Calculated properties

- BaInF5 in P212121: r²SCAN average Bader charge of Ba 1.74 e, average Bader charge of In 2.21 e, average Bader charge of F -0.79 e
- orthorhombic V12AuGe3 in Pmmm, #47: r²SCAN average Bader charge of V 0.52 e, average Bader charge of Au -2.06 e, average Bader charge of Ge -1.41 e
- triclinic SrAl2B28 in P1, #1: r²SCAN average Bader charge of Sr 1.41 e, average Bader charge of Al 2.40 e, average Bader charge of B -0.22 e
- triclinic C20H20Cl2MnN4O2 in P-1, #2: r²SCAN+rVV10 average Bader charge of N -1.34 e, average Bader charge of H 0.19 e, average Bader charge of Mn 1.52 e, average Bader charge of C 0.20 e, average Bader charge of O -1.28 e, average Bader charge of Cl -0.77 e
- MgTa4Pt5 in P4/mmm: r²SCAN average Bader charge of Mg 1.60 e, average Bader charge of Ta 1.20 e, average Bader charge of Pt -1.28 e
- orthorhombic FrLi2Cl3 in Pbcn, #60: r²SCAN+rVV10 average Bader charge of Fr 0.87 e, average Bader charge of Li 0.90 e, average Bader charge of Cl -0.89 e
- Fr2NaCdF6 in Fm-3m: r²SCAN average Bader charge of Fr 0.94 e, average Bader charge of Na 0.91 e, average Bader charge of Cd 1.61 e, average Bader charge of F -0.73 e
- cubic Rb4PaU3S12 in Im-3m, #229: r²SCAN+rVV10 average Bader charge of Rb 0.85 e, average Bader charge of Pa 2.33 e, average Bader charge of U 2.17 e, average Bader charge of S -1.02 e